Computed values

HSE run on (112̄0)-oriented AuC₂Hf₄P surface (P6̄m2), 8.3 Å film (remark: doubtful: it includes the strain energy of another functional's geometry) finished: surface energy = 2.19 J/m2
r²SCAN run on Li4BaBi2 (R-3m) finished: calculated smallest direct gap = 1.153 eV
HSE run on Hf4Cr3C2N5 (R3m), Zr substituting for Hf (site 3 of 4), 25% Zr finished: net spin moment of the cell = 7.506 μB, largest spin moment on one atom = 2.563 μB
GGA-PBEsol run on AlNi₃U₂ (P6₃/mmc) finished: density of states within about 0.4 eV of the Fermi level = 1.794 states/eV per atom, spin polarisation near the Fermi level = 17.94 %, largest spin moment on one atom = 0.809 μB
r²SCAN run on MgCd5ZnTe7 (R3m) finished: lattice constant a = 4.580 Å, lattice constant c = 78.74 Å
GGA-PBEsol run on B₃Hf₂ (Cmcm) finished: volume = 10.9 Å³/atom
PBEsol+SOC run on ZnSiN₂ (zinc silicon nitride) (I4̄2d), Cu at the Zn position (Cu_Zn), 1 in 10 finished: net spin moment of the cell = 0.997 μB, largest spin moment on one atom = 0.456 μB, largest orbital moment on one atom, in size = 0.098 μB
HSE03+SOC run on SrCaSi4 (I-4m2), (100) surface, 4.3 Å film (remark: doubtful: it includes the strain energy of another functional's geometry) finished: surface energy = 0.87 J/m2
r²SCAN run on (1 1 0)-oriented Nb₈Ni surface (I4/mmm), 20.3 Å film finished: surface energy = 2.46 J/m2
HSE run on (1 1 0)-oriented Bi₂Pd surface (Fm3̄m), 9.5 Å film finished: work function = 4.19 eV
HSE run on Zr6C3O2 (C2/m) finished: volume = 13.6 Å³/atom
HSE run on Al₃Mg₂Sb₃Te₃Zn (Cm) finished: volume = 30.7 Å³/atom
HSE run on A15 SbV₃, Pb at the Sb position (Pb_Sb), 1 in 8 finished: substitution energy = 1.87 eV
RS-DDH run on stannite CdCu₂SiTe₄ (I4̄2m) finished: calculated widest gap near the Fermi level = 1.048 eV, calculated gap between filled and empty levels = 1.048 eV
r²SCAN+rVV10 run on In3GaAs4 (Amm2), Cd substituting for In (site 2 of 4), 1 in 12 finished: substitution energy = 0.93 eV
GGA-PBEsol run on CuHfInNi (P3̄m1), neutral Cu on the Ni site (Cu_Ni), 32-atom cell, from the pure elements finished: formation energy = 0.43 eV
HSE run on RbWCl6 (R-3m), Mn substituting for W, 1 in 4 finished: spin polarisation near the Fermi level = 99.69 %, net spin moment of the cell = 5 μB, largest spin moment on one atom = 3.261 μB
PET-MAD-S 1.6 (machine-learned potential) run on Cr₃N (P312), neutral He at an interstitial site (Heᵢ), 24-atom cell, N-rich finished: formation energy = 3.14 eV
r²SCAN run on AlBiNi₂Ti₂ (I4̄2d) finished: bulk modulus = 128 GPa
HSE12 run on IrNbNiZn (I4̄m2), Pt at the Ni position (Pt_Ni), 1 in 8 (remark: doubtful: the average over energy may be far from the value at the Fermi level itself, and can even change the other way) finished: density of states within about 0.4 eV of the Fermi level = 0.165 states/eV per atom
GGA-PBEsol run on Ge₂Hf₂Mo (P4/mbm) finished: density of states within about 0.4 eV of the Fermi level = 0.342 states/eV per atom
r²SCAN run on Ba2Cu2SO3 (Fmmm) finished: volume = 17.6 Å³/atom
OFR2 run on Ba₂O₉V₃ (P2₁) finished: largest spin moment on one atom = 0.934 μB
r²SCAN+rVV10 run on H₆MnNaRb₂ (P3̄m1), neutral vacancy on the Mn sublattice (V_Mn), 60-atom cell (remark: doubtful: differences from other cells or methods may come from unequal k-meshes, smearings or other settings) finished: largest spin moment on one atom = 2.571 μB